Computed values

We ran PBEsol on Al randomly substituted for Sc in cubic Al2Sc [Fd-3m] (5.9 per 100 lattice sites, or 18% of the Sc sites) and found that its d_min(Sc–Sc) is 3.21 angstrom, its closest Sc···Al contact is 3.00 angstrom and its d_min(Al–Al) is 2.61 angstrom.

When disorder due to antisite defects in cubic scandium trialuminide [Pm-3m] (long-range order parameter 0.00, where 1 is ordered and 0 random) is calculated with PBEsol (remark: the lattice partly rebuilt itself on relaxing; a cell changed shape, which a film might not allow), the d_min(Sc–Sc) is 2.89 angstrom, the closest Sc···Al contact is 2.71 angstrom and the d_min(Al–Al) is 2.55 angstrom.